Calculated properties

Formula, Space group, Case, Theory, Remark, Result
Ca₂ZnGa, Fm3̄m, -, SCAN, -, cell volume per atom 24.2 Å3/atom
ordered CuIn₀.₅Al₀.₅TeSe, P1, -, DFT (r2SCAN), without LO-TO splitting, highest-frequency Γ mode without LO–TO splitting 334 cm⁻¹
Ti2VC2Si, P3m1, -, hybrid DFT (HSE06), -, density of electronic states g(E) within roughly 0.4 eV on either side of the Fermi level 0.244 states/eV per atom
Ag₂SnSTe₂, P3m1, -, rev-vdW-DF2, without LO-TO splitting, highest-frequency Γ mode without LO–TO splitting 180 cm⁻¹
Mg₄As₂O, I4/mmm, -, DFT-LDA, -, elastic tensor component C33 150.5 GPa; elastic tensor component C44 47.67 GPa; Poisson's ratio from the Hill-averaged bulk and shear moduli 0.245; aggregate compressional wave velocity V_P 6.257 km s⁻¹; isotropic aggregate V_S 3.636 km s⁻¹; Debye temperature derived from elastic moduli 477.9 K
LaYCu₂O₂Te₂, P4mm, -, DFT (PBEsol), without LO-TO splitting, highest-frequency Γ mode without LO–TO splitting 443 cm⁻¹
KTlLi4Nb2S8, Pm, -, vdW-DF-C09, -, harmonic mean of the directional hole effective masses 1.542 m₀
ScAsSe3, P21/m, -, DFT (r2SCAN), -, harmonic mean of the directional hole effective masses 0.372 m₀
Ag3Ga, Pm-3m, -1.6% biaxial strain in the (111) plane, rSCAN, -, density of electronic states g(E) within roughly 0.2 eV on either side of the Fermi level 0.298 states/eV per atom; mean carrier speed at the Fermi energy 11.90 10⁵ m/s
V₇Pt, I4/mmm, -, hybrid DFT (HSE06), -, elastic tensor component C33 393.3 GPa; elastic tensor component C44 55.45 GPa; Poisson's ratio from the Hill-averaged bulk and shear moduli 0.356; aggregate compressional wave velocity V_P 6.154 km s⁻¹; isotropic aggregate V_S 2.913 km s⁻¹; Debye temperature derived from elastic moduli 413.7 K
Sr2Ca2Mg2AsP3, Cm, -, DFT-LDA, -, cell volume per atom 23.7 Å3/atom
ordered Na₀.₅Li₀.₅BeAs, P3̄m1, -, DFT (PBEsol), -, elastic tensor component C13 13.72 GPa; elastic tensor component C33 44.69 GPa; elastic tensor component C44 20.58 GPa; Poisson's ratio from the Hill-averaged bulk and shear moduli 0.195; aggregate compressional wave velocity V_P 5.428 km s⁻¹; isotropic aggregate V_S 3.340 km s⁻¹